When the reaction F* + HfCp(NMe2)3 → NMe2* + Hf(C5H5)F(NMe2)2 (HfCp(NMe2)3 = (cyclopentadienyl)tris(dimethylamido)hafnium) on non-crystalline HfO2 with an areal fluorine density of 6.7 atoms nm⁻² (surface cell area 1.19 nm², p = 10 Pa) is calculated with transition-state theory on optB88-vdW//r²SCAN+rVV10 (remark: not checked against measurements; one patch of a glass that a learned potential made; the slab has a lower form), the Arrhenius activation energy of the gaseous product's desorption step, 250 °C is 1.41 eV and the common logarithm of k_des in s⁻¹ for the volatile product at 250 °C is 6.7.
When the reaction O-H* + NiCp2 → O-Ni(C5H5)* + CpH (NiCp2 = bis(cyclopentadienyl)nickel) on methylated amorphous SiO2 (a model of SiOCH), with 2.8 Si-CH3 and 1.4 OH per nm² (1.45 nm² cell, gas at 10 Pa) is calculated with transition-state theory on optB88-vdW//r²SCAN+rVV10 (remark: not checked against measurements; its electronic state is in doubt; one patch of a glass that a learned potential made; the slab may have a lower form), the Arrhenius activation energy of the gaseous product's desorption step, 250 °C is 0.60 eV and the common logarithm of k_des in s⁻¹ for the volatile product at 250 °C is 11.0.
When the reaction Ru(chd)(cymene·H)* + H2 → RuH(chd)* + cymene·H2 (with further changes of bonds) on amorphous WO3 with 4.1 OH per nm² (a model of tungsten's native oxide), carrying the product of O-H* + Ru(cymene)(chd) → O-Ru(chd)(cymene·H)* (surface cell area 1.46 nm², p = 10 Pa) is calculated with transition-state theory on optB88-vdW//r²SCAN+rVV10 (remark: not checked against measurements; one patch of a glass that a learned potential made; other bonds change too), the Arrhenius activation energy of the gaseous product's desorption step, 250 °C is 1.55 eV and the common logarithm of k_des in s⁻¹ for the volatile product at 250 °C is 4.6.
When the reaction Ru(cymene)(chd) → Ru(cymene)* + chd (with further changes of bonds; Ru(cymene)(chd) = (1,3-cyclohexadiene)(p-cymene)ruthenium) on TiN(111) capped by 1 ML O in the next-layer N positions, with one in three O bearing H (surface cell area 0.93 nm², p = 10 Pa) is calculated with transition-state theory on rev-vdW-DF2//r²SCAN+rVV10 (remark: not checked against measurements; other bonds change too; with estimated vibrations), the Arrhenius activation energy of the gaseous product's desorption step, 250 °C is 0.50 eV and the common logarithm of k_des in s⁻¹ for the volatile product at 250 °C is 8.6.
When the reaction Ru(dmpd)* + H2 → RuH* + Hdmpd on β-Si3N4(0001) with 6.0 OH and 6.0 NH per nm², carrying the product of O-H* + Ru(dmpd)2 → O-Ru(dmpd)* + Hdmpd (surface cell area 1.50 nm², p = 10 Pa) is calculated with transition-state theory on ωB97M-V//r²SCAN+rVV10 (remark: not checked against measurements; the precursor's own reaction is doubtful; the slab has a lower form), the Arrhenius activation energy of the gaseous product's desorption step, 250 °C is 2.41 eV and the common logarithm of k_des in s⁻¹ for the volatile product at 250 °C is -2.4.
When the reaction [C2H5O]* + HfCl4 → Cl* + [C2H5O]HfCl3 at a full inhibitor layer of ethanol (bound by EtOH + OH* → C2H5O* + H2O; 3.4 per nm²) on model native oxide of Mo: a-MoO3, 4.1 OH nm⁻² (surface cell area 1.46 nm², p = 10 Pa) is calculated with transition-state theory on optB88-vdW//r²SCAN+rVV10 (remark: not checked against measurements; one patch of a glass that a learned potential made; with estimated vibrations), the Arrhenius activation energy of the gaseous product's desorption step, 250 °C is 1.13 eV and the common logarithm of k_des in s⁻¹ for the volatile product at 250 °C is 8.7.
We ran transition-state theory on optB88-vdW//r²SCAN+rVV10 on the reaction [C4H9S]* + AlH3(NMe3) → H* + [C4H9S]AlH2(NMe3) (AlH3(NMe3) = trihydrido(trimethylamine)aluminium) at a full inhibitor layer of butanethiol (bound by BuSH → C4H9S* + ½ H2; 6.1 per nm²), less one molecule per cell, on clean Cu(111) (surface cell area 1.48 nm², p = 10 Pa) (remark: not checked against measurements; with estimated vibrations) and found that its Arrhenius activation energy of the gaseous product's desorption step, 250 °C is 1.56 eV and its common logarithm of k_des in s⁻¹ for the volatile product at 250 °C is 4.1.
When the reaction Ru(EtCp)(C7H8)* + H2 → RuH(C7H8)* + EtCpH on wurtzite CoO(0001) with 5.7 bridging OH per nm² (a model of cobalt's native oxide), carrying the product of Ru(EtCp)2 → C14H17Ru* + H* (by C-H scission, and then H2O leaves to the gas, taking the surface's OH with it) (1.40 nm² cell, gas at 10 Pa) is calculated with transition-state theory on HSE06-D3(BJ)//r²SCAN+rVV10 (remark: not checked against measurements; other bonds change too; the precursor's own reaction is doubtful), the Arrhenius activation energy of the gaseous product's desorption step, 250 °C is 1.11 eV and the common logarithm of k_des in s⁻¹ for the volatile product at 250 °C is 6.9.
We ran transition-state theory on r²SCAN+rVV10 on the reaction O-H* + Ru(acac)2(CO)2 → O-Ru(acac)(CO)2* + Hacac (Ru(acac)2(CO)2 = bis(acetylacetonato)dicarbonylruthenium) on non-crystalline Al2O3 with 7.2 surface OH groups per square nanometer (surface cell area 2.22 nm², p = 10 Pa) (remark: not checked against measurements; one patch of a glass that a learned potential made; the slab has a lower form) and found that its Arrhenius activation energy of the gaseous product's desorption step, 250 °C is 1.48 eV, its base-10 logarithm of the Arrhenius A factor for release of the gaseous product from the surface, in s⁻¹, at 250 °C is 18.9 and its common logarithm of k_des in s⁻¹ for the volatile product at 250 °C is 4.7.
When the reaction C8H10N* + H2 → PhNMe2 + H* at a full inhibitor layer of N,N-dimethylaniline (bound by PhNMe2 → C8H10N* + ½ H2; 1.9 per nm²) on clean Ru(0001) (surface cell area 1.57 nm², p = 10 Pa) is calculated with transition-state theory on optB88-vdW//r²SCAN+rVV10 (remark: r2SCAN+rVV10 missed its lab check on layers' densities and losses), the Arrhenius activation energy of the gaseous product's desorption step, 250 °C is 1.91 eV and the common logarithm of k_des in s⁻¹ for the volatile product at 250 °C is 1.8.